Computed values

## Ta$_{3}$TiC$_{2}$Sn$_{2}$ (P3m1)
DFT-r2SCAN results
remark: doubtful: the average over energy may be far from the value at the Fermi level itself, and can even change the other way
DOS within ~0.2 eV of E$_{F}$: 0.429 states/eV per atom

## Mn$_{3}$B$_{4}$ (Immm)
WC results
net magnetization: 0.75 Bohr magnetons per atom

## AuYSi (P-6m2)
OFR2 results
formation enthalpy: -0.88 eV per atom

## Ga$_{3}$In$_{3}$Sc$_{4}$La$_{2}$ (I4/mmm)
WC results
DOS within ~0.4 eV of E$_{F}$: 0.720 states/eV per atom

## Pb$_{2}$BaTe$_{3}$ (P-3m1)
DFT-PBEsol results
formation enthalpy: -0.82 eV per atom

## Ti$_{3}$WC$_{4}$ (Pmm2)
DFT-PBEsol results
formation enthalpy: -0.18 eV per atom

## Mg2Hg2SSe3 (P3m1), on the lattice of Cd2Hg2SSe3
DFT-PBEsol results
wavenumber of the lowest-lying optical phonon at the Brillouin zone centre (negative if imaginary): 21.64 cm^-1

## GaAlCu$_{2}$O$_{4}$ (P-3m1), 1 + 1 superlattice
DFT-PBEsol results
average electronic part of the relative permittivity: 5.787
average lattice thermal conductivity at 300 K: 35.29 W m⁻¹ K⁻¹
in-plane (⊥ c) lattice thermal conductivity at 300 K: 29.80 W m⁻¹ K⁻¹
average lattice thermal conductivity of the isotopically pure crystal at 300 K: 35.84 W m⁻¹ K⁻¹
long-wavelength refractive index n$_{∞}$ averaged over polarisation directions: 2.406